## ordered Sn0.25Ge0.75S [Pmmm, #47], pressure: 1.5 GPa
PBEsol results
density of states within about 0.2 eV of the Fermi level: 0.043 states/eV per atom

## Ba2RuFeO6 [Fm-3m, #225], +1.5% axial strain in the [111] direction
AM05 results
density of states within about 0.2 eV of the Fermi level: 0.660 states/eV per atom
spin polarisation near the Fermi level: 58.64 %
largest spin moment on one atom: 3.631 μB

## BaAg2Ga3 [P6/mmm, #191]
HSE06 results
remark: doubtful: the k-mesh, or the interpolation on it, may be too coarse
density of states within about 0.2 eV of the Fermi level: 0.336 states/eV per atom

## Cd9Li [Pmmm, #47]
optPBE-vdW results
remark: doubtful: it relaxed to a cell whose proportions differ from the given one's by over 8%
density of states within about 0.2 eV of the Fermi level: 0.308 states/eV per atom

## Y2BiO2 [I4/mmm], at 7.5 GPa
PBEsol results
density of states within about 0.2 eV of the Fermi level: 0.116 states/eV per atom

## Sr2Pt3LiAs4 [P-4m2]
r2SCAN+SOC results
density of states within about 0.2 eV of the Fermi level: 0.374 states/eV per atom

## MoAg [R-3m, #166]
TPSS results
density of states within about 0.2 eV of the Fermi level: 0.746 states/eV per atom
mean Fermi velocity: 6.011 10⁵ m/s

## Cu3PTe4 [I-42m, #121]
PBEsol results
density of states within about 0.2 eV of the Fermi level: 0.212 states/eV per atom

## SmFeGe [P4/nmm, #129]
PBEsol+U+SOC results
density of states within about 0.2 eV of the Fermi level: 1.370 states/eV per atom
largest spin moment on one atom: 5.153 μB
largest orbital moment on one atom, in size: 2.009 μB

## Ti3Mo2C2N3 [R3m], at 4 GPa
r²SCAN results
density of states within about 0.2 eV of the Fermi level: 0.417 states/eV per atom

## VTaSiC3 [P3m1, #156], -1% axial strain in the [1-100] direction
LAK results
density of states within about 0.2 eV of the Fermi level: 0.416 states/eV per atom

## Co4Hf2Si3Ge [Amm2]
PBEsol results
density of states within about 0.2 eV of the Fermi level: 0.538 states/eV per atom